compound	space group	theory	remark	ΔE_mix vs. Fm-3m AgRa2ReO6 and Fm-3m AgRa2ReS6 [meV atom⁻¹]
AgRa2ReS2O4	I4/mmm	r2SCAN meta-GGA	doubtful: the cell and its end members may not have kept one structure	62.55